DFT results

compound & space group & system & method & N↑ − N↓ summed over all Hf atoms [electrons] & N↑ − N↓ summed over all O atoms [electrons] & N↑ − N↓ summed over all Sr atoms [electrons] & N↑ − N↓ summed over all Ta atoms [electrons] \\
\hline
monoclinic HfO$_2$ & P2$_1$/c & Sr$_{Hf}$–Ta$_{Hf}$ complex, defect charge -2, electron spin 1/2, point symmetry ~C1 & PBEsol on HSE06 geometries & 0.17 & 0.30 & 0.00 & 0.53 \\